Calculated properties

BaNiP(112̄1) surface in P6₃/mmc (spin polarisation off) was studied in r2SCAN meta-GGA, where its surface energy equals 0.67 J/m².
The (001) surface of Li5Ti7Os6 in P4/mmm was studied in r²SCAN+rVV10, where its surface energy equals 0.52 J/m².
ReV₂(011̄1) surface in P3̄m1 was studied in r2SCAN meta-GGA, where its surface energy equals 3.51 J/m².
Within r2SCAN meta-GGA, AlCo₄Ni₅(010) surface in Cmmm is found to have a surface energy of 2.37 J/m².
Within r2SCAN meta-GGA, C₅ScTi₄(310) surface in I4/m is found to have a surface energy of 1.70 J/m².
The (0001) surface of Ga2ZrSe4 in P63/mmc was studied in r2SCAN meta-GGA, where its surface energy equals 0.03 J/m².
Within r2SCAN meta-GGA, the (0001) surface of Pb10Ir6O27 in R3m is found to have a surface energy of 0.85 J/m².
The (001) surface of ScCo2Si2 in I4/mmm (no spin) was studied in r2SCAN meta-GGA, where its surface energy equals 1.87 J/m².
The (011) surface of Bi4O4Se3 in Amm2 was studied in r²SCAN+rVV10, where its surface energy equals 0.64 J/m².
CaCu₄In₂Zn₅(102) surface in P4/mbm was studied in r2SCAN meta-GGA, where its surface energy equals 1.15 J/m².
Co₈Ge₈Li₃Ti₃V₅(0001) surface in R3m (spin polarisation off) was studied in r2SCAN meta-GGA (remark: may be polar), where its surface energy equals 1.78 J/m².
Within r2SCAN meta-GGA, B₂MgNi₃(112̄0) surface in P6₂22 (spin polarisation off) is found to have a surface energy of 2.37 J/m².
Within r²SCAN+rVV10, A15 GeNb₃(110) surface is found to have a surface energy of 2.34 J/m².
CMgNRe(0001) surface in P6₃mc was studied in r²SCAN+rVV10 (remark: may be polar), where its surface energy equals 2.77 J/m².
Within r2SCAN meta-GGA, LiNbO3-type MgO₃Sn(112̄3) surface (remark: may be polar) is found to have a surface energy of 2.01 J/m².
Ba₂F₁₈Na₃Th₃(211) surface in Im3̄m was studied in r²SCAN+rVV10 (remark: may be polar), where its surface energy equals 0.73 J/m².
Within r²SCAN+rVV10, the (201) surface of Na3Li3Sb2 in P-4m2 is found to have a surface energy of 0.55 J/m².
Within r2SCAN meta-GGA, Ca₅La₂O₂₄Ti₈(100) surface in Pm is found to have a surface energy of 1.08 J/m².
B1 AlN(100) surface was studied in r2SCAN meta-GGA, where its surface energy equals 1.54 J/m².
Within r²SCAN+rVV10, scheelite-type MoO₄Pb(001) surface is found to have a surface energy of 0.47 J/m².
C₅Ca₃Hf₅O₃(001) surface in P4/nmm was studied in r2SCAN meta-GGA, where its surface energy equals 0.64 J/m².
C₆NbTi₅(131) surface in C2/m was studied in r2SCAN meta-GGA, where its surface energy equals 1.68 J/m².
Within r2SCAN meta-GGA, As₄CuFe₃Sr₂(103) surface in P4₂/mcm is found to have a surface energy of 0.79 J/m².
Within r2SCAN meta-GGA, B₂MoRe(112) surface in I4₁md is found to have a surface energy of 1.79 J/m².